First-principles data

crystal & space group & system & functional & mean distance from S to its 4 nearest neighbours [Å] & mean distance from Se to its 4 nearest neighbours [Å] \\
\hline
HgCu2SbSe2S2 & Cm & 2 + 2 superlattice & r2SCAN meta-GGA & 2.438 & 2.557 \\